DFT results

| Crystal | Space group | Functional | Average volume per atom [Å³/atom] |
|---|---|---|---|
| hexagonal antiperovskite BiBa$_3$N | - | WC | 33.1 |
| zirconium titanium niobium nitride (ZrTiNbN$_3$) | #5 | DFT (r2SCAN) | 10.8 |
| ordered Ta$_{0.5}$Nb$_{0.5}$Ru | #123 | DFT (PBEsol) | 15.6 |
| CuAu-ordered In$_{0.5}$Ga$_{0.5}$P | #115 | GFN1-xTB (tight binding) | 24.1 |
| ordered SrZr$_{0.5}$Ti$_{0.5}$O$_3$ | #87 | DFT (r2SCAN) | 13.0 |
| intermetallic LaY | #160 | DFT (PBE) | 34.7 |
| ordered GaP$_{0.2}$As$_{0.8}$ | #160 | PET-OMAD-S+D3(BJ) (machine-learned potential) | 21.5 |
| intermetallic NiCu$_6$ | #12 | MACE-MPA-0 (machine-learned potential) | 11.9 |
| intermetallic Pt$_2$CuAl$_6$ | #164 | DFT (PBE) | 17.2 |
| TiSnSi$_2$S$_8$ | #111 | PBE+D3(BJ) | 22.1 |
| CoAg | P-6m2 | PET-OMat-S (machine-learned potential) | 14.6 |
| Cd$_5$ZnSe$_3$Te$_3$ | #8 | SevenNet-l3i5 (machine-learned potential) | 32.0 |
| BiSbS$_2$I$_2$ | #26 | PBEsol+D3(BJ) | 27.1 |
| ordered In$_{0.75}$Ga$_{0.25}$Te$_{0.75}$Se$_{0.25}$ | #71 | SevenNet-l3i5 (machine-learned potential) | 28.9 |
| intermetallic Au$_2$CuSn | #99 | SevenNet-l3i5 (machine-learned potential) | 18.7 |
| ordered Cd$_{0.5}$Zn$_{0.5}$Te$_{0.5}$Se$_{0.5}$ | #25 | revPBE | 30.3 |